First-principles data

[r²SCAN+U] hexagonal LaPuCl6 (P-6, #174): magnitude of the Pu spin magnetic moment with spin-orbit coupling = 4.64 μB, total spin mag. moment incl. SO coupling = 4.85 μB per formula unit
[r²SCAN+U] monoclinic Na2FeSnO4 (P2/m, #10): magnitude of the Fe spin magnetic moment with spin-orbit coupling = 3.49 μB
[r²SCAN+U+rVV10] tetragonal Fr3Mn2Cl7 (I4/mmm, #139): magnitude of the Mn spin magnetic moment with spin-orbit coupling = 4.47 μB
[r²SCAN+rVV10] K3Pb2NpS6 (C2/m): magnitude of the Np spin magnetic moment with spin-orbit coupling = 2.21 μB
[r²SCAN] monoclinic Fe2CoRuSb8 (P2/m, #10): magnitude of the Fe spin magnetic moment with spin-orbit coupling = 1.39 μB, magnitude of the Co spin magnetic moment with spin-orbit coupling = 0.76 μB, total spin mag. moment incl. SO coupling = 0.52 μB per formula unit
[r²SCAN+rVV10] monoclinic Tl2AlCr2Te6 (C2/m, #12): magnitude of the Cr spin magnetic moment with spin-orbit coupling = 3.14 μB, total spin mag. moment incl. SO coupling = 5.81 μB per formula unit
[r²SCAN] orthorhombic MoCoIr2 (Amm2, #38): magnitude of the Co spin magnetic moment with spin-orbit coupling = 1.65 μB
[r²SCAN+U+rVV10] TlMgFe2Cl8 (P-1): magnitude of the Fe spin magnetic moment with spin-orbit coupling = 3.70 μB, total spin mag. moment incl. SO coupling = 9.00 μB per formula unit
[r²SCAN] orthorhombic Ti4CBi2 (Pbam, #55): magnitude of the Ti spin magnetic moment with spin-orbit coupling = 0.14 μB, total spin mag. moment incl. SO coupling = 0.84 μB per formula unit
[r²SCAN] Ti3NiPt2 (Cmmm): magnitude of the Ti spin magnetic moment with spin-orbit coupling = 0.55 μB
[r²SCAN] triclinic Sr3IrO6 (P1, #1): magnitude of the Ir spin magnetic moment with spin-orbit coupling = 1.09 μB
[r²SCAN] tetragonal PuPd2GeSi (I4mm, #107): magnitude of the Pu spin magnetic moment with spin-orbit coupling = 4.74 μB
[r²SCAN+rVV10] RbSr2USe5 (Immm): magnitude of the U spin magnetic moment with spin-orbit coupling = 1.15 μB
[r²SCAN] FeRuIrSi (F-43m): magnitude of the Fe spin magnetic moment with spin-orbit coupling = 3.31 μB, magnitude of the Ru spin magnetic moment with spin-orbit coupling = 0.74 μB, magnitude of the Ir spin magnetic moment with spin-orbit coupling = 0.47 μB, total spin mag. moment incl. SO coupling = 4.55 μB per formula unit
[r²SCAN] tetragonal Ni9PdPt2 (P4/mmm, #123): magnitude of the Ni spin magnetic moment with spin-orbit coupling = 0.91 μB, magnitude of the Pd spin magnetic moment with spin-orbit coupling = 0.30 μB, magnitude of the Pt spin magnetic moment with spin-orbit coupling = 0.37 μB, total spin mag. moment incl. SO coupling = 8.58 μB per formula unit
[r²SCAN+rVV10] orthorhombic Na2PuAgSb2 (Pmc2_1, #26): magnitude of the Pu spin magnetic moment with spin-orbit coupling = 4.80 μB
[r²SCAN+rVV10] rhombohedral CrTeS (R-3m, #166): magnitude of the Cr spin magnetic moment with spin-orbit coupling = 2.62 μB, total spin mag. moment incl. SO coupling = 2.64 μB per formula unit
[r²SCAN] Ta3V2Ge3 (P63/mcm): magnitude of the V spin magnetic moment with spin-orbit coupling = 0.60 μB
[r²SCAN+rVV10] CeSbTe (P4/nmm): magnitude of the Ce spin magnetic moment with spin-orbit coupling = 0.90 μB
[r²SCAN] orthorhombic Ti5TaCo6 (Immm, #71): magnitude of the Ti spin magnetic moment with spin-orbit coupling = 0.19 μB, magnitude of the Co spin magnetic moment with spin-orbit coupling = 1.43 μB, total spin mag. moment incl. SO coupling = 6.44 μB per formula unit
[r²SCAN] Hf5CoRh4 (P4/mmm): magnitude of the Co spin magnetic moment with spin-orbit coupling = 1.64 μB
[r²SCAN] orthorhombic Ti2VAu (Ama2, #40): magnitude of the V spin magnetic moment with spin-orbit coupling = 1.61 μB
[r²SCAN] orthorhombic Tl3Fe2S4 (Pnma, #62): magnitude of the Fe spin magnetic moment with spin-orbit coupling = 3.32 μB
[r²SCAN+U] triclinic Sr2CoIrO6 (P-1, #2): magnitude of the Co spin magnetic moment with spin-orbit coupling = 2.63 μB, magnitude of the Ir spin magnetic moment with spin-orbit coupling = 1.05 μB, magnitude of the O spin magnetic moment with spin-orbit coupling = 0.17 μB